Computed values

Ti4PtAuC3 (P21/m, No. 11)
functional: r2SCAN
density: 9.21 g/cm3
energy relative to the most stable decomposition products: 51 meV atom⁻¹
atomization energy per atom: 6.49 eV per atom
electronic DOS g(EF): 0.32 per eV per atom

NaIn5Se4S4 (F-43m)
functional: HSE06 with spin-orbit coupling
HSE06 direct–fundamental gap difference including SOC: 0.01 eV
HSE06 band gap reduction due to spin-orbit coupling: 0.07 eV

Sc4SbTe3 (I4/mmm)
functional: r2SCAN+rVV10
average volume per atom: 25 Å^3/atom

K3TlTiO2F4 (Cm)
functional: r2SCAN+rVV10
rigidity modulus: 15 GPa
Young's modulus E: 41 GPa

Ti3TaNbC4N (Cm, No. 8)
functional: r2SCAN
rigidity modulus: 215 GPa
Young's modulus E: 517 GPa

Ra2ZnTeO6 (R-3m, No. 166)
functional: r2SCAN
E_f: -2.1 eV per atom

Hg2SiS4(001) surface (I-42m, No. 121)
functional: HSE06, as a correction to r2SCAN+rVV10
remark: about 0.4 eV less on a face of like energy; the crystal distorts in a learned potential
HSE06 ionization potential of the most stable surface: 6.73 eV
depth of the HSE06 conduction band minimum below the vacuum level: 4.65 eV

Mg4RuO5 (C2/m)
functional: r2SCAN
E_f: -2.4 eV per atom

Ba7Ta8O24 (Pm-3m, No. 221), compare: mixture
functional: LDA
LDA equilibrium volume: 13.32 Å^3/atom
E_form calculated within the LDA: -3.313 eV per atom

NaBa3BiO6 (R-3c, No. 167)
functional: PBEsol
total magnetic moment per atom: 0.0 μB per atom

AlZr3Si2Se3 (Pmm2)
functional: r2SCAN
average volume per atom: 19 Å^3/atom

KLaPd2 (Pmmn, No. 59)
functional: r2SCAN
average surface energy of the equilibrium crystal shape: 0.22 J/m^2
Wulff area ratio A_{hkl}/A_total for the dominant form: 74 %
flatness of the equilibrium crystal habit: 5.39
particle elongation (Gibbs–Wulff construction): 1.04
Wadell sphericity of the Wulff polyhedron: 0.59
formation energy at a particle size of 5 nm: -0.393 eV per atom

Ca2Y2HfCO2N2 (I4/mmm, No. 139)
functional: r2SCAN
average volume per atom: 14 Å^3/atom

K2WO4 (C2/m), start: r²SCAN
functional: GW (G₀W₀@r2SCAN)
theoretical band gap Eg: 7.3 eV

Hf3B4N (P63/mmc, No. 194)
functional: r2SCAN
rigidity modulus: 222 GPa
Young's modulus E: 520 GPa

BeThN2 (Pnma, No. 62)
functional: r2SCAN
theoretical lowest direct bandgap: 2.11 eV